Calculated properties

With r2SCAN+rVV10, we obtain for wurtzite-structure ZnO with 4.17% cation-site occupancy by cerium and 4.17% charge-compensating metal-site vacancies (stress-free, one quasi-random Zn44Ce2O48 cell) (remark: not checked against measurements) a kt2 (electromechanical coupling) of 6.1 %.
With ωB97M-V//ωB97X-D3(BJ), we obtain for the reaction SnCl2(g) + Si2Cl6(g) → Sn(SiCl3)Cl(g) + SiCl4(g) (remark: not checked against measurements) a Δ_rH(298 K) of 32.0 kJ mol⁻¹, a ΔG of reaction at 100 °C and 1 bar of 28.5 kJ mol⁻¹, a ΔG of reaction at 200 °C and 1 bar of 27.5 kJ mol⁻¹, a ΔG of reaction at 300 °C and 1 bar of 26.5 kJ mol⁻¹ and a ΔG of reaction at 400 °C and 1 bar of 25.5 kJ mol⁻¹.
With DFT (r2SCAN), we obtain for fcc Cu Σ11 (332)[1-10] symmetric tilt grain boundary containing Si solute (most stable site, one solute atom per 1.20 nm²) a minimum Si-Cu distance from the solute of 2.32 angstrom, a Bader charge of the Si solute of 0.18 e and a Voronoi atomic volume of segregated Si of 11.1 Å3.
With r2SCAN with half a core hole, we obtain for an O atom (neighbours Ga at 1.91 Å (which has 4 O), Zn at 2.00 Å (4 O), Zn at 2.00 Å (4 O), Zn at 2.04 Å (4 O)) in amorphous GaZnO_x (Ga/Zn = 1/2) (defect-free, quenched sample 5, 1 eV broadening, energy scale calibrated to ZnO's measured peak) (remark: not checked against measurements; a learned potential made the glass) an oxygen K-edge photoabsorption cross section at peak 1 of 3 of 1.03 Mb, a peak absorption cross section at the oxygen K edge (2nd peak out of 3) of 1.03 Mb and a maximum cross-section of the 3rd of 3 peaks in the O K-edge absorption spectrum of 1.12 Mb.
With ωB97X-D3(BJ), we obtain for the transition structure for formation of MoOClF3 and SiCl3F via gas-phase ligand exchange of MoOF4 with SiCl4 (singlet path) a magnitude of the imaginary wavenumber of 131 1/cm and a Hirshfeld fragment charge (first reactant) of -0.03 e.
Calculations on the reaction Si-O + HCl → Si-Cl + H-O of one molecule with one Si-O bond in borosilicate glass with four B to 15 Si (modelled as Si30B8O72) (at one 1.62 Å bond picked for a low transition state, with the attacked Si bonded to 4 O, and the leaving O to 2 Si at an angle of 127° to the bond) with rev-vdW-DF2 on r2SCAN+rVV10 geometries (remark: barely checked against measurements; the glass is a bond-switching model; probably about 0.2 eV too low, to judge by coupled cluster on molecules) yield an energy of the transition state with respect to the separated reactants (free molecule and glass) of 0.82 eV and an activation energy E_a from the lowest-energy pre-reaction state at the bond of 1.25 eV.
With r2SCAN+rVV10, we obtain for Zr(NMe2)4 adsorbed on bare hexagonal La2O3(0001) (coverage 0.83 per nm², intact) a shortest interfacial N-La bond, adsorbate N to substrate La of 2.74 angstrom, a shortest interfacial Zr-O bond, adsorbate Zr to substrate O of 2.13 angstrom, a largest change in zirconium-nitrogen bond length on adsorption of 0.105 angstrom and a largest change in carbon-nitrogen bond length on adsorption of 0.019 angstrom.
With ωB97M-V/SMD//B3LYP-D4, we obtain for the first transition state in the aqueous cleavage of the Si-H bond of SiH2(SiH3)-H (a cluster model of silicon) by HF2⁻ with NH4⁺ (3 further explicit waters, etchant at 1 mol/L, its parts already together, associative path; at this point: Si-F forms and H transfer) a Wiberg bond index (WBI) for the Si-H bond to the departing group of 0.91, an IAO partial charge of the central Si of 0.60 e, a partial charge on the leaving hydrogen from intrinsic atomic orbital analysis of -0.18 e and a Wiberg bond index (WBI) for the incipient Si–F bond of 0.23.
Calculations on an N atom (in C2H6N; bonded to 2 C, and to Hf of the surface) of the adsorbed product of the step HfCp(NMe2)3 → Hf(C5H5)(NMe2)2* + NMe2* on clean (-111) face of HfO2 in the monoclinic phase (coverage 0.76 per nm²) with PBEsol ΔSCF on r2SCAN+rVV10 geometries (remark: not checked against measurements; the product may have lower forms) yield a core-level shift of N 1s, referenced to N bonded to 2 C and Hf in isolated HfCp(NMe2)3, mean of 3 such atoms of -0.74 eV.
With LAK on r2SCAN geometries, we obtain for Ge-doped AlSb (F-43m, 5.4×10²⁰ cm⁻³, 3.12% of Sb sites substituted) (periodic array of neutral dopants, at the undoped r2SCAN+rVV10 lattice, no spin-orbit coupling) (remark: not checked against measurements) an energy difference between the valence band edge and the Fermi level (E_v − E_F) of 0.176 eV and a Fermi level position below the conduction band minimum of 1.791 eV.
Calculations on a molybdenum atom occupying a gallium lattice site in Ga3AlP4 (No. 215) (an ordered alloy, with the pure elements as reservoirs) with r2SCAN with HSE06 band edges (remark: not checked against measurements) yield a formation energy with the Fermi level at midgap of 2.50 eV and an equilibrium charge state for a mid-gap Fermi level of 0.00 e.
Calculations on a Ga atom (bonded to 5 O; 3.35 Å from the defect) at an O vacancy (charge +2; the missing O was bonded to 2 In and 1 Ga; nearest metals In at 2.2 Å, In at 2.3 Å, Ga at 2.8 Å, Ga at 3.3 Å and Ga at 3.5 Å) in amorphous InGaO_x (In/Ga = 1/2) with HSE06 on r2SCAN geometries (remark: such values missed their lab check; a learned potential made the glass; includes a lasting rearrangement of the glass) yield a ⁷¹Ga quadrupole coupling C_Q (eQV_zz/h) of 24.2 MHz.
With r2SCAN+rVV10, we obtain for Al_6/F-TiN(111) (full F layer on the next N sites) (lowest heaped or upright form) (remark: an idealized termination) a shortest Al-Al bond length in the cluster of 2.54 angstrom, a shortest interatomic distance to F in the surface of 1.94 angstrom, a m_s of the cluster (Hirshfeld, net) of 0.1 μ_B and a binding energy of the cluster to the surface, relative to the free cluster in the same frozen geometry (positive if bound) of 0.68 eV.
Calculations on an O atom (bonded to 3 Al at 1.78 to 1.92 Å; 2.5 Å from the defect's centre; 3.7 Å into the amorphous Al2O3 from the electrode's outer plane) at an O vacancy (1.4 Å outside the electrode's outer plane) in a stack of W(110)–amorphous Al2O3–W(110) junction with O added at an areal density of 6.2 nm⁻² with PBEsol ΔSCF on r2SCAN geometries (remark: atoms' shifts narrowly missed their lab check; one small model of the interface; the stack has a lower, rebuilt form) yield an E_B(O 1s, with defect) − E_B(O 1s, same atom without defect) of -0.21 eV, an initial-state contribution to the O 1s core-level shift relative to the same atom without the defect of -0.03 eV and a final-state contribution to the O 1s core-level shift relative to the same atom without the defect of -0.18 eV.
With PBEsol ΔSCF on r2SCAN+rVV10 geometries, we obtain for a Cl atom (bonded to H, and to Al of the surface; donating an H bond to F) of intact adsorbed HCl on AlN(0001), with three F for every four top Al atoms (coverage 1.00 per nm²) (remark: its lab check passed, but had no case like this; the slab has an unscreened polarization field; the slab's own field lowers the top's lines by roughly 0.55 eV against the substrate's; at best metastable, as a reacted form is lower; a bond of the surface opens) a Cl 2p3/2 binding energy (referenced to the vacuum level of the adsorbate-free surface, calibrated to one measured line) of 206.59 eV.
With PBEsol on HSE06 geometries, we obtain for Cr on Si's site in zinc-blende SiGe (F-43m) (an ordered alloy, charge -1, spin 3/2, about C3v symmetry, nucleus: Si with 4 Ge at 2.37 to 2.40 Å, 4.07 Å from the atom with the most spin, mean of 3 alike) (remark: may be spin-contaminated; the isotropic part lacks core polarization) a Fermi-contact hyperfine coupling a for silicon-29 of -9.41 MHz and an axial component b of the ²⁹Si hyperfine tensor (A∥ = a + 2b) of -0.38 MHz.
Calculations on a niobium atom occupying a silicon lattice site in MoSi2 (No. 139) with DFT (r2SCAN) yield a Bader charge on Nb of 1.01 e, a Nb site moment, m(Nb) of 0 μ_B, a defect relaxation volume of 8.9 Å3, a nearest Nb–Mo separation of 2.64 angstrom and a nearest Nb–Si separation of 2.65 angstrom.
With r2SCAN+rVV10, we obtain for Bi_4 on β-Si3N4(10-10) (4.5 NH2 nm⁻² and 4.5 NH nm⁻²) (lowest form found, unreacted with the surface) (remark: this method missed its lab check) a binding energy per atom relative to isolated adatoms (positive = bound) of 1.84 eV, an energy to remove one atom from the cluster as an isolated adatom of 2.79 eV, a binding energy per atom relative to free atoms (positive = bound) of 2.16 eV and an energy cost of dividing into two surface-bound clusters with 2 and 2 atoms of 2.61 eV.
With binary-encounter-Bethe (BEB) theory on G0W0 levels//ωB97X-D3(BJ), we obtain for gaseous MoO(NH2)2 (name: diamidooxomolybdenum) (remark: not checked against measurements; a ground state's spin is unsure) a total electron-impact ionization cross section Q_ion(8 eV) of 0.258 Å², a total electron-impact ionization cross section Q_ion(10 eV) of 0.778 Å², a total electron-impact ionization cross section Q_ion(12 eV) of 1.50 Å², a total electron-impact ionization cross section Q_ion(15 eV) of 3.06 Å², a total electron-impact ionization cross section Q_ion(20 eV) of 5.76 Å² and a total electron-impact ionization cross section Q_ion(30 eV) of 9.37 Å².
Calculations on GaAlAs2 (P-4m2) with S on 3.12% of the As sites (6.8×10²⁰ cm⁻³) (ordered alloy, periodic array of neutral dopants, at the undoped r2SCAN lattice, no spin-orbit coupling) with LAK on r2SCAN geometries (remark: the same calculation in HSE06 missed its lab check; the sampled k-points may miss some valleys) yield an absorption-edge blueshift for the pristine host with as many added electrons and a uniform compensating background of 0.248 eV, a Drude effective mass of the pure host with as many conduction electrons on a homogeneous positive background of 0.354 m₀ and an unscreened free-carrier plasma energy of the undoped crystal with as many electrons and a uniform neutralising background of 1.63 eV.
With rev-vdW-DF2, we obtain for the formation of Co(CO)3* and CH2CHCH2* from Co(CH2CHCH2)(CO)3* on the Si-terminated (111) face of CoSi2 precoated with silicon at 16.1 at./nm² (1.49 nm² cell) a d_TS(Co-C), breaking bond of 2.58 angstrom, an imaginary frequency of the transition state (magnitude, rigid slab) of 102 1/cm, a Bader charge on the adsorbate in the transition state (net) of -1.06 e and a ZPE(TS) − ZPE(reactant state) of -0.08 eV.
With hybrid DFT (HSE06), we obtain for the germanium–germanium complex (Ge_Y–Ge_Y) in bixbyite Y2O3 (charge +1, spin 1/2, on the Y site with 6 O at a mean 2.28 Å and the Y site with 6 O at a mean 2.28 Å, about C1 symmetry, nucleus: Ge with 3 O at 1.82 to 1.89 Å, part of the defect and with the most spin) (remark: this charge is never the stable one; the sign means little, as η is near 1) a ⁷³Ge quadrupolar coupling constant of 18.6 MHz and an asymmetry parameter η of 0.95.
With harmonic transition-state theory on r2SCAN+rVV10//rev-vdW-DF2, we obtain for (CH3)2NNH2* decomposition to CH3N(CH2)NH2* + H* over Ir(111) in the presence of coadsorbed ethylcyclopentadienyl (EtCp) at 1.9 nm⁻² (1.61 nm² cell) (remark: the same calculation in rev-vdW-DF2 missed its lab check on clean surfaces' barriers; may be too fast, as any rise to the separated fragments isn't counted) a log10 k_f(200 °C) in s⁻¹ of 6.5, a log10 k_f(300 °C) in s⁻¹ of 7.6 and a log10 k_f(400 °C) in s⁻¹ of 8.3.
Calculations on an In atom (with a share of the trapped electrons; neighbours O at 2.12, 2.14, 2.20, 2.24 and 2.36 Å; nearest metal Ga at 3.08 Å; 2.83 Å from the defect) at interstitial H (charge -1; as a hydroxyl; nearest metals In at 2.5 Å, Ga at 2.7 Å, In at 2.8 Å, In at 2.8 Å and Ga at 2.9 Å) in amorphous In-Ga oxide (In:Ga = 2:1) with HSE06 on r2SCAN geometries (remark: such values missed their lab check, which had only other elements; a learned potential made the glass; it may ionize in a larger cell; metals trap two of the electrons, and in HSE06 such forms are almost never as stable as charge +1; includes a lasting rearrangement of the glass) yield a ¹¹⁵In NMR quadrupolar coupling parameter C_Q of 228 MHz and an electric field gradient asymmetry parameter of 0.78.
Calculations on a zinc atom occupying a tin lattice site in cassiterite (SnO2) (charge +1, spin 3/2, about Cs symmetry, nucleus: Sn with 6 O at 2.00 to 2.16 Å, 2.16 Å from the atom with the most spin, mean of 2 alike) with hybrid DFT (HSE06) (remark: a lower, rearranged state exists; the isotropic part lacks core polarization) yield an isotropic ¹¹⁹Sn hyperfine coupling constant A_iso of 47.7 MHz and an axial component b of the tin-119 hyperfine tensor (A∥ = A_iso + 2b) of 2.13 MHz.
With TASK on r2SCAN+rVV10 geometries, we obtain for an MFM capacitor at V = 0 (film: Pca21 HfO2 (001), both electrodes: W (110)) (8 cation planes thick, bcc W strained to fit the film, abrupt single-domain model, polarization counted from cubic fluorite, with 1/2 O added for each outermost cation at its top interface, at the bottom electrode) (remark: the same calculation in r2SCAN+rVV10 missed its lab check; includes any change in the interface's bonding) a Δφ_Bn on switching P from pointing toward the electrode to pointing away from it of -0.55 eV.
With DFT-PBEsol, we obtain for Sn-substituted ZrO2 (monoclinic, P21/c) with a Sn cation fraction of 6.25% (clamped to the polar phase's (001) plane at +2% biaxial strain, in its own lowest orientation, one quasi-random Zr30Sn2O64 cell) (remark: not checked against measurements) a ΔE vs. polar Pca21 film of -75.3 meV per formula unit.
With r2SCAN+rVV10, we obtain for Al/Au(111) (single adatom, B step, triangular microfacet) (remark: this method missed its lab check on metal adatoms; the adatom is metastable, as it's lower once it enters or rearranges the surface) a ΔE_ads at the bottom of the step, from the free atom (negative for exothermic adsorption) of -4.475 eV.
Calculations on an O vacancy near the o-Hf0.5Zr0.5O2(100)/a-Al2O3 interface (0.1 Å into the orthorhombic Hf0.5Zr0.5O2 from interface 2, at a site bonded to 1 Al + 1 Hf + 1 Zr) with hybrid DFT (HSE06) (remark: one site in one model; this method missed its lab check) yield a trap energy above the o-Hf0.5Zr0.5O2 valence band maximum, +2/0 transition of 4.29 eV, a (+2/0) thermodynamic charge transition level referenced to the conduction-band minimum of orthorhombic Hf0.5Zr0.5O2, positive downward of 1.27 eV, an ε(+2/0) − E_VBM, a-Al2O3 of 3.82 eV and an E_CBM(a-Al2O3) − ε(+2/0) of 1.62 eV.
Calculations on the rearranged defect that started as N on the Al site in Al3Li (No. 221) with RPBE (remark: not checked against measurements; a host atom left its site as it relaxed; may not be converged with the cell's size) yield a formation energy above that of the most favorable N site, at the Al-rich extreme where the formation energy of a native defect falls to zero of 0.70 eV, a formation energy above that of the most favorable N site, at the Li-rich extreme where the formation energy of a native defect falls to zero of 0.59 eV and a ΔE_f relative to the most stable N site (midpoint chemical potentials) of 0.64 eV.
Calculations on diffusion of interstitial boron in Ta2C (No. 164) (at the highest saddle for diffusion in three dimensions, B next to 6 Ta and 1 C, host C displaced off the lattice sites) with DFT (r2SCAN) yield a lowest of the three local vibrational mode energies of B (host atoms fixed) of 82 meV, a second-lowest of the three local vibrational mode energies of B (host atoms fixed) of 85 meV and a highest of the three localised-mode energies of boron (frozen host) of 89 meV.
Calculations on tetragonal (P42/nmc) ZrO2 with Al on 12.5% of the cation sites and compensating vacancies on 3.12% of the O sites (clamped to the polar phase's (111) plane at 0% biaxial strain, in its own lowest orientation, one quasi-random Zr28Al4O62 cell) with r2SCAN+rVV10 (remark: the tetragonal cell is distorted, and is tetragonal only on average) yield an effective coordination number of Al of 4.3, an average bond length l_av of Al of 1.827 angstrom, an effective coordination number of Zr of 6.6, an average bond length l_av of Zr of 2.145 angstrom, an effective coordination number of O of 3.1 and an average bond length l_av of O of 2.088 angstrom.